{"formula": "B2 FeCo", "sg": "Pm-3m", "case": "along: 1 0 0", "xc": "PBEsol", "ideal tensile strength (ITS) [GPa]": 10.1, "strain at ultimate tensile strength (UTS) [%]": 12}